Simulation summary

Calculations on K2Au3In in Pmma, No. 51 with r²SCAN yield a magnetic moment per atom of 0.00 μ_B/atom. With GGA-PBEsol, we obtain for IrAlSi in F-43m, No. 216 a magnetic moment per atom of 0.00 μ_B/atom. With r²SCAN+rVV10, we obtain for NaVN2 in R-3m a magnetic moment per atom of 0.00 μ_B/atom. With r²SCAN+D4, we obtain for (NH4)2Te in Fm-3m, No. 225 a magnetic moment per atom of 0.00 μ_B/atom. Calculations on YRhO3 in Pnma, No. 62 with r²SCAN yield a magnetic moment per atom of 0.00 μ_B/atom. Calculations on CeNH in P4/nmm, No. 129 with r²SCAN yield a magnetic moment per atom of 0.00 μ_B/atom. With r²SCAN+rVV10, we obtain for Ag2PbSnTe3 in Pnma, No. 62 a magnetic moment per atom of 0.00 μ_B/atom. With r²SCAN, we obtain for Na2Sr2PbO5 in C2/m a magnetic moment per atom of 0.00 μ_B/atom. With GGA-PBE, we obtain for Ba3Sr2Ge3 in Ima2, No. 46 a magnetic moment per atom of 0.00 μ_B/atom. With r²SCAN, we obtain for Cu9Al16 in Fm-3m, No. 225 a magnetic moment per atom of 0.00 μ_B/atom. With r²SCAN, we obtain for ZrNiSi in Pnma a magnetic moment per atom of 0.00 μ_B/atom. With r²SCAN, we obtain for Fe2InO4 in C2/m, No. 12 a magnetic moment per atom of 0.00 μ_B/atom. Calculations on HgCl in R3m, No. 160 with HSE06+D3 yield a magnetic moment per atom of 0.00 μ_B/atom. Calculations on ordered Ga0.5Al0.5Cl2 in Pnma, No. 62 with r²SCAN+D4 yield a magnetic moment per atom of 0.00 μ_B/atom. Calculations on Sc8B2C3 in R-3m, No. 166 with r²SCAN yield a magnetic moment per atom of 0.01 μ_B/atom. With r²SCAN+rVV10, we obtain for Na2AgNbSe4 in C2, No. 5 a magnetic moment per atom of 0.00 μ_B/atom. With r²SCAN, we obtain for CsTeO2F in Cm, No. 8 a magnetic moment per atom of 0.00 μ_B/atom. Calculations on AlNbN2 in P63/mmc, No. 194 with r²SCAN+rVV10 yield a magnetic moment per atom of 0.00 μ_B/atom. With r²SCAN, we obtain for Sr6Si2C in I4/m, No. 87 a magnetic moment per atom of 0.00 μ_B/atom. With r²SCAN+rVV10, we obtain for Li3Ge2Cl7 in P1, No. 1 a magnetic moment per atom of 0.00 μ_B/atom. Calculations on LiSbS2 in R-3, No. 148 with r²SCAN yield a magnetic moment per atom of 0.00 μ_B/atom. With r²SCAN, we obtain for CsGa2AsS2 in P-4m2 a magnetic moment per atom of 0.00 μ_B/atom. Calculations on IrBiAs in P21/c, No. 14 with r²SCAN yield a magnetic moment per atom of 0.00 μ_B/atom. Calculations on ordered Sr0.4Ca0.6GaSi in P-6m2, No. 187 with r²SCAN+rVV10 yield a magnetic moment per atom of 0.00 μ_B/atom.